DFT results

## bare Mo(110), reaction Ru(tmm)(CO)3 → C7H5O3Ru* + H* (by C-H scission; Ru(tmm)(CO)3 = tricarbonyl(trimethylenemethane)ruthenium) at a full inhibitor layer of butanal (bound by butanal → C4H7O* + ½ H2; 5.9 per nm²), less one molecule per cell,, 1.54 nm² cell, gas at 10 Pa
transition-state theory on optB88-vdW//r2SCAN+rVV10 results
remark: not checked against measurements; an unconfirmed saddle; the inhibitors move aside, over an unknown barrier; with estimated vibrations
activation energy for reaction out of the adsorbed state from the Arrhenius equation at 250 °C: 1.81 eV
log10 of the rate constant from the adsorbed state in s⁻¹ at 250 °C: -6.8
decadic logarithm of the reverse reaction rate constant, k in s⁻¹, at 250 °C: -5.7
log10 of the reactive sticking probability at 250 °C: -20.8

## methylated a-SiO₂ (SiOCH model) with 2.8 Si-CH₃ and 1.4 OH per nm², reaction CH3O3S* + H2 → MeSO3H + H* at a full inhibitor layer of methanesulfonic acid (bound by MeSO3H + OH* → CH3SO3* + H2O; 0.7 per nm²), 1.45 nm² surface unit cell, gas-phase pressure of 10 Pa
transition-state theory on optB88-vdW//r2SCAN+rVV10 results
remark: r2SCAN+rVV10 missed its lab check on layers' densities and losses; one patch of a glass that a learned potential made; the slab may have a lower form
activation energy for reaction out of the adsorbed state from the Arrhenius equation at 250 °C: 1.86 eV
log10 of the rate constant from the adsorbed state in s⁻¹ at 250 °C: -9.0
decadic logarithm of the reverse reaction rate constant, k in s⁻¹, at 250 °C: 2.3
Arrhenius activation energy for desorption of the gaseous product at 250 °C: 0.52 eV
log10(k_des/s⁻¹) of the gaseous product at 250 °C: 11.2
log10 of the reactive sticking probability at 250 °C: -20.5

## clean (0001) facet of Ru, reaction Hf(MeCp)2Me(OMe) → C14H19HfO* + H* (by C-H scission; Hf(MeCp)2Me(OMe) = methoxo(methyl)bis(methylcyclopentadienyl)hafnium) at a full inhibitor layer of butylphosphonic acid (bound by BuPO3H2 → PC4H10O3* + ½ H2; 5.7 per nm²), less one molecule per cell,, 1.57 nm² surface unit cell, gas-phase pressure of 10 Pa
transition-state theory on r2SCAN+rVV10 results
remark: not checked against measurements; a higher saddle may lie on the way; an unconfirmed saddle; the reference layer relaxed to a lower form; with estimated vibrations
activation energy for reaction out of the adsorbed state from the Arrhenius equation at 250 °C: 3.00 eV
log₁₀ of the Arrhenius prefactor for the surface reaction starting from the adsorbed state, in s⁻¹, at 250 °C: 10.5
log10 of the rate constant from the adsorbed state in s⁻¹ at 250 °C: -18.4
log10 of the reactive sticking probability at 250 °C: -31.1

## wurtzite-type CoO(0001) surface with a bridging OH coverage of 5.7 nm⁻² (model of the native oxide of Co), reaction Ru(EtCp)2 → C14H17Ru* + H* (by C-H scission; Ru(EtCp)2 = bis(ethylcyclopentadienyl)ruthenium) at a full inhibitor layer of acetic acid (bound by AcOH + OH* → C2H3O2* + H2O; 5.7 per nm²), 1.40 nm² surface unit cell, gas-phase pressure of 10 Pa
transition-state theory on HSE06-D3(BJ)//r2SCAN+rVV10 results
remark: not checked against measurements; a higher saddle may lie on the way; with estimated vibrations
activation energy for reaction out of the adsorbed state from the Arrhenius equation at 250 °C: 2.79 eV
log10 of the rate constant from the adsorbed state in s⁻¹ at 250 °C: -13.7
decadic logarithm of the reverse reaction rate constant, k in s⁻¹, at 250 °C: 12.4
log10 of forward reaction events per site per second at 250 °C, disregarding the reverse reaction: -22.7

## amorphous HfO₂ with 6.7 OH per 100 Å² of surface, reaction [C4H9S]* + MoO2Cl2 → Cl* + [C4H9S]MoO2Cl at a full inhibitor layer of butanethiol (bound by BuSH + OH* → C4H9S* + H2O; 3.3 per nm²), less one molecule per cell,, 1.19 nm² surface unit cell, gas-phase pressure of 10 Pa
transition-state theory on optB88-vdW//r2SCAN+rVV10 results
remark: not checked against measurements; from a constrained structure, not a true saddle; one patch of a glass that a learned potential made; the constraint may raise the top; with estimated vibrations
activation energy for reaction out of the adsorbed state from the Arrhenius equation at 400 °C: 0.47 eV
log10 of the rate constant from the adsorbed state in s⁻¹ at 400 °C: 9.7
decadic logarithm of the reverse reaction rate constant, k in s⁻¹, at 400 °C: 12.2
log10 of the reactive sticking probability at 400 °C: -0.4

## beta-Si₃N₄ (0001) with 6.0 OH and 6.0 NH groups per nm², reaction C4H12NSi* + H2 → C4H13NSi + H* at a full inhibitor layer of bis(dimethylamino)dimethylsilane (bound by SiMe2(NMe2)2 + H* → SiC4H12N* + C2H7N; 2.0 per nm²), 1.50 nm² surface unit cell, gas-phase pressure of 10 Pa
transition-state theory on HSE06-D3(BJ)//r2SCAN+rVV10 results
remark: r2SCAN+rVV10 missed its lab check on layers' densities and losses; the slab has a lower form
activation energy for reaction out of the adsorbed state from the Arrhenius equation at 250 °C: 2.56 eV
log10 of the rate constant from the adsorbed state in s⁻¹ at 250 °C: -15.9
decadic logarithm of the reverse reaction rate constant, k in s⁻¹, at 250 °C: -2.2
Arrhenius activation energy for desorption of the gaseous product at 250 °C: 0.51 eV
log10(k_des/s⁻¹) of the gaseous product at 250 °C: 11.8
log10 of the reactive sticking probability at 250 °C: -27.2

## TiN (100), bare, reaction HfCl4 → HfCl3* + Cl* at a full inhibitor layer of ethanol (bound by EtOH → C2H5O* + ½ H2; 6.7 per nm²), 1.78 nm² surface unit cell, gas-phase pressure of 10 Pa
transition-state theory on rev-vdW-DF2//r2SCAN+rVV10 results
remark: not checked against measurements; from a constrained structure, not a true saddle; the top may be a constrained point on the way into the layer; with estimated vibrations
activation energy for reaction out of the adsorbed state from the Arrhenius equation at 250 °C: 1.47 eV
log10 of the rate constant from the adsorbed state in s⁻¹ at 250 °C: -1.5
decadic logarithm of the reverse reaction rate constant, k in s⁻¹, at 250 °C: -1.8
log10 of the reactive sticking probability at 250 °C: -16.0

## clean (111) facet of Pt, reaction MoO2Br2 → MoO2Br* + Br*, 1.07 nm² surface unit cell, gas-phase pressure of 10 Pa
transition-state theory on optB88-vdW//r2SCAN+rVV10 results
remark: r2SCAN+rVV10 missed its lab check on sticking probabilities; its electronic state is in doubt; the adsorbed molecule has a nearly broken bond
activation energy for reaction out of the adsorbed state from the Arrhenius equation at 250 °C: 0.79 eV
log10 of the rate constant from the adsorbed state in s⁻¹ at 250 °C: 5.2
log10 of forward reaction events per site per second at 250 °C, disregarding the reverse reaction: 4.1